Mo2RhNi (Pmmm), (110) surface, 8.8 Å film
functional: vdW-DF-cx
density of states within about 0.2 eV of the Fermi energy: 1.005 states/eV per atom

CaAuZn2 (Cmcm), (0 1 0) slab, 9.9 Å thick
functional: HSE
remark: doubtful
density of states within about 0.2 eV of the Fermi energy: 0.480 states/eV per atom

YZrAs, slab cut parallel to the (100) plane, thickness ≈ 8 Å, indices referred to the ordered cell, Dy substituted for the outermost Y
functional: GGA-PBEsol
remark: doubtful
density of states within about 0.2 eV of the Fermi energy: 1.932 states/eV per atom

RuGaO4, (001) film, about 8 Å thick ({101} on the underlying tetragonal axes)
functional: v2-sregTM
density of states within about 0.2 eV of the Fermi energy: 0.278 states/eV per atom
spin polarization near the Fermi level: -58.22 %
maximum spin magnetic moment on a single atom: 1.244 μ_B

ScAgZnAl (F-43m), (1 1 0) slab, 6.8 Å thick
functional: r²SCAN
density of states within about 0.2 eV of the Fermi energy: 0.596 states/eV per atom

Pt3Ag5 (P4/mmm), (1 1 0) slab, 4.0 Å thick
functional: HSE
remark: doubtful
density of states within about 0.2 eV of the Fermi energy: 0.623 states/eV per atom

Y3Rh2Sn, slab cut parallel to the (101) plane, thickness ≈ 10 Å, indices referred to the ordered cell, Pt substituted for the outermost Rh
functional: GGA-PBEsol
density of states within about 0.2 eV of the Fermi energy: 0.684 states/eV per atom

Sc3Zr2N4 (R-3m), (10-11) slab, 11.0 Å thick
functional: HISS
density of states within about 0.2 eV of the Fermi energy: 0.369 states/eV per atom